- BaTa2Se2S4 (Cm), at 2 GPa: rSCAN mh* (harmonic average over directions) 0.478 m_0
- InCu2BSe4 (Ama2, orthorhombic): DFT-PBEsol volume per atom 20 Å^3/atom
- Sc4Ag2ZnAl (R-3m): DFT-HSE06 (remark: doubtful: differences from other cells or methods may come from unequal k-meshes, smearings or other settings) C44 32.39 GPa
- Al3Ga2NiZr3 (P-62m, hexagonal): SevenNet-l3i5 (machine-learned potential) (remark: without LO-TO splitting) highest optical phonon frequency at Γ 306 cm⁻¹
- PbC2O4 (C2/c), +0.8% biaxial strain in the (010) plane: r²SCAN+rVV10 unit-cell edge length a 10.55 Å, length of lattice vector b 5.264 Å, lattice constant c 7.766 Å, crystallographic density Dx 5.405 g/cm^3, mean distance to the closest neighbouring atom 1.427 Å, shortest center-to-vertex distance in the O coordination polyhedron 1.255 Å
- BiCdAu6 (Pmm2, orthorhombic): DFT-PBEsol volume per atom 19 Å^3/atom
- PdCo2SiO4 (Fmm2, orthorhombic), (001) plane strained biaxially by +3%, remaining dimensions unchanged: mBEEF largest on-site spin moment 2.540 Bohr magnetons, strain energy per atom 14.32 meV/atom, average in-plane stress (σxx + σyy)/2 (tensile > 0) 7.481 GPa
- W3Cr3C2N4 (P3m1), on the lattice of Nb3Cr3C2N4: HSE12s calculated VBM–CBM gap 0.0 eV